Calculated properties

With PBEsol, we obtain for ZnCdSe2O6 in P21/c, #14 a hole effective mass (harmonic mean over directions) of 2.399 m₀ and a ΔE_mix vs. Pnma CdSeO3 and Pnma ZnSeO3 of 1.870 meV atom⁻¹.

With PBEsol, we obtain for the (11-20) face of Pd-Ni compound PdNi in R-3m, #166 (film 5.3 angstroms in thickness) a density of electronic states g(E) within roughly 0.2 eV on either side of the Fermi level of 1.757 states/eV per atom, a spin polarization near the Fermi level of -81.36 % and a highest spin magnetic moment among all atomic sites of 0.930 μ_B.

With HSE06@PBE, we obtain for Sn2SSe3 in Pm a theoretical Eg (direct) of 1.341 eV.

With HSE06@PBE, we obtain for a neutral Se vacancy (V_{Se}) (site 5 of 5) in Cd6Se5Te in P1, #1 (24-atom supercell) a theoretical max. energy gap near EF of 1.378 eV and a theoretical energy separation between the highest filled and lowest empty states of 1.378 eV.

With PBE, we obtain for a N-for-C substitution (N_{C}) (site 2 of 8) in SnSi7C8 in Pm, #6 (dopant: N, 6.25%) a theoretical max. energy gap near EF of 1.450 eV and a theoretical energy separation between the highest filled and lowest empty states of 0.000 eV.

With PBE, we obtain for RuNi in P4/mmm a formation energy per atom of 0.16 eV/atom.

With PBEsol, we obtain for the (001) face of FeCrSi2 (iron chromium silicide) in P21, #4 (film 9.0 angstroms in thickness) a surface energy σ of 3.01 J m⁻².

Calculations on the (10-10) face of Al-Cu compound AlCu in R-3m, #166 (film 6.4 angstroms in thickness) with PBEsol (remark: doubtful: it includes the strain energy of another functional's geometry) yield a surface energy σ of 1.14 J m⁻².

With rev-vdW-DF2, we obtain for a neutral In vacancy (V_{In}) in InGa3S4 (indium gallium sulfide) in P3m1, #156 (32-atom supercell) (remark: doubtful: the moment doesn't fit the electron count, so bands are partly filled on this k-mesh) a total spin moment per cell of 0.778 μ_B and a highest spin magnetic moment among all atomic sites of 0.164 μ_B.

With r²SCAN, we obtain for Ga substituting for Zn (site 2 of 4) in Mg2Zn4S3Se3 in P3m1 (1 in 12) (remark: doubtful: the moment doesn't fit the electron count, so bands are partly filled on this k-mesh) a theoretical max. energy gap near EF of 1.438 eV and a theoretical energy separation between the highest filled and lowest empty states of 0.000 eV.

With RPBE, we obtain for the (11-20) surface of In2AsSb in P3m1 (4.4 Å film) an electron affinity χ of 3.44 eV.

Calculations on Mg4Se3Te in Cm with LDA yield a volume of 27.1 Å³/atom.